Calculated properties

We ran rev-vdW-DF2 on interstitial oxygen just below the aluminum-terminated (110) surface of Al3Ta (1.4 O atoms/nm², lowest-energy site within 2.15 Å below the surface) (remark: this method missed its lab check on pure metals) and found that its absorption energy (O taken from gaseous H2O minus H2, negative if exothermic) is 0.28 eV and its energy relative to O on the surface is 1.91 eV. When an isolated pair of neutral Co and As atoms (lowest electronic state found, positive if the As end is positive) is calculated with scalar-relativistic r²SCAN, the dipole moment (1.2 Å apart) is 0.42 D, the dipole moment (1.3 Å apart) is 0.28 D, the dipole moment (1.4 Å apart) is -0.23 D, the dipole moment (1.5 Å apart) is -0.62 D, the dipole moment (1.6 Å apart) is -1.33 D and the dipole moment (1.8 Å apart) is -1.89 D. When the etch step Br2(g) → Br (on 1 O) + Br (on 1 Ti) (Br2 breaking its Br-Br bond) on pristine anatase TiO2(101) (computational cell spanning 1.16 nm² in the surface plane) is calculated with r²SCAN+rVV10 (remark: charges from the smooth valence density), the total Bader charge of the atoms that came from the gas (at the transition state) is -0.16 e and the total Bader charge of the atoms that came from the gas (with the products adsorbed) is -0.14 e. When the reaction Si-O + HF → Si-F + H-O of one molecule with one Si-O bond in non-crystalline Zn2SiO4 (at a representative 1.65 Å Si–O bond, with the attacked Si coordinated by 4 O, and the leaving O by 1 Si and 2 Zn at 117° and 134° to that bond) is calculated with r²SCAN+rVV10 (remark: this method missed its lab check on reaction energies; a learned potential made the glass; other bonds change too; the search is unsure in glasses with a metal), the free energy of reaction (each gas at 1 bar, 25 °C) is 0.40 eV, the free energy of reaction (each gas at 1 bar, 400 °C) is 0.97 eV and the free energy of reaction (each gas at 1 bar, 900 °C) is 1.71 eV. When a Ga atom (bonded to 5 O at 1.88 to 1.93 Å) in amorphous In-Ga oxide (In:Ga = 1:5) (defect-free, quenched sample 1) is calculated with r²SCAN with semicore states (remark: such values missed their lab check; a learned potential made the glass), the quadrupole coupling C_Q of ⁷¹Ga is -12.9 MHz. We ran harmonic transition-state theory on optB88-vdW//rev-vdW-DF2 on the elementary step cyclo[C(C(C)(CH3))CHCHC(CH2)CHCH]* -> cyclo[C(C(C)(CH3))CHCC(CH2)CHCH]* + H* on the Ru(0001) surface (remark: the same calculation in rev-vdW-DF2 missed its lab check on barriers) and found that its log10 of the forward rate constant in s⁻¹ (200 °C) is 4.2, its log10 of the forward rate constant in s⁻¹ (300 °C) is 5.8, its log10 of the forward rate constant in s⁻¹ (400 °C) is 6.9 and its log10 of the backward rate constant in s⁻¹ (300 °C, per site at unit coverages) is 8.2. When the reaction O-Si(nPr)(OMe)2* + H2O + H2O → O-Si(nPr)(OH)(OMe)* + MeOH + H2O (co-reactant's ligand exchange; following O-H* + Si(nPr)(OMe)3 → O-Si(nPr)(OMe)2* + MeOH; the grafted Si is bonded to one O of the surface) on α-cristobalite SiO2(101) with 4.9 single silanols per nm² (1.63 nm² cell) is calculated with r²SCAN+rVV10, the length of the new Si-O bond in the product is 1.63 Å. When the gas-phase reaction [In(OtBu)3]2 → 2 In(OtBu)3 is calculated with PBE0-D3(BJ) (remark: not checked against measurements), the dissociation enthalpy at 298 K is 229.7 kJ/mol and the reaction entropy at 298 K and 1 bar is 224 J/(mol K). We ran transition-state theory on optB88-vdW//r²SCAN+rVV10 on the reaction Mo(cht)(CO)3 → Mo(cht)(CO)2* + CO* (Mo(cht)(CO)3 = tricarbonyl(cycloheptatriene)molybdenum) at a full inhibitor layer of aniline (bound by aniline → C6H6N* + ½ H2; 2.6 per nm²) on bare Mo(110) (1.54 nm² cell, gas at 10 Pa) (remark: not checked against measurements; a higher saddle may lie on the way; from a constrained structure, not a true saddle; its electronic state is in doubt; with estimated vibrations) and found that its log10 of the net rate per site in s⁻¹, ignoring competing reactions (150 °C) is -18.7, its log10 of the net rate per site in s⁻¹, ignoring competing reactions (250 °C) is -16.0 and its log10 of the net rate per site in s⁻¹, ignoring competing reactions (350 °C) is -14.5. We ran HSE on Cr3Si-type Mo3Sn (remark: not checked against measurements) and found that its product ρλ of resistivity and mean free path (constant mean free path) is 9.92 ×10⁻¹⁶ Ω m². We ran transition-state theory on optB88-vdW//r²SCAN+rVV10 on the reaction Hf(OtBu)4 → Hf(OtBu)3* + OtBu* (Hf(OtBu)4 = tetrakis(tert-butoxo)hafnium) at a full inhibitor layer of ethanol (bound by EtOH → C2H5O* + ½ H2; 4.7 per nm²), less one molecule per cell, on clean Cu(111) (10 Pa gas pressure, 1.48 nm² cell) (remark: not checked against measurements; includes a rearrangement of the surface; the inhibitors move aside, over an unknown barrier; with estimated vibrations) and found that its log10 of the rate constant of the reaction from the adsorbed state in s⁻¹ (250 °C) is -0.1. When the reaction OH(surface) + 1/2 F2(g) → F(surface) + 1/2 O2(g) + 1/2 H2(g) on β-Si3N4(0001) with surface densities of 6.0 nm⁻² OH and 6.0 nm⁻² NH, following replacement of 4.0 nm⁻² OH with F (simulation cell with a 1.50 nm² cross-section parallel to the surface) is calculated with rev-vdW-DF2//r²SCAN+rVV10 (remark: not checked against measurements; the starting surface has a lower form), the mean reaction energy (from zero up to this coverage) is -0.64 eV.